First-principles data

Calculations on the reaction SiH2(NHtBu)2 → SiH2(NHtBu)* + NHtBu* (dissociative adsorption) on bare Si(100) in the buckled-dimer p(2×2) phase (lateral cell size 1.18 nm²) with r2SCAN+rVV10 yield a dipole change Δp along the outward normal, adsorbed products vs. surface before the step of 0.48 e Å.
Calculations on the etch step (*N)3Si(OH) + H2O(g) → (*N)2Si(OH)2 + *NH (H2O breaking the Si-N back bond) on amorphous Si3N4 with NH2 and NH surface densities of 4.3 and 4.3 nm⁻² (attack on the 1.77 Å bond of the Si with pre-reaction bonds to O (1.65 Å) and N (1.74, 1.75, 1.77 Å), in a cell of 1.16 nm²) with r2SCAN+rVV10 (remark: its edge-sharing tetrahedra may be unusually reactive; one patch of a glass that a learned potential made; one site of one small amorphous model; the surface is metastable, as it has a lower form) yield a Δμ_z per cell (surface with adsorbed products − initial surface, z pointing out of the surface) of -0.15 e Å.
With r2SCAN+rVV10, we obtain for the etch step (*F)(*O)3ZnF → the surface without it + ZnF2(g) (ZnF2 leaving; once the site has reacted with 2 HF) on bare (10-10)-oriented wurtzite ZnO surface (1.34 nm² slab model) a shift in the out-of-plane dipole per cell relative to the pre-step surface (positive toward vacuum, after reaction and loss of any volatile product) of 0.68 e Å.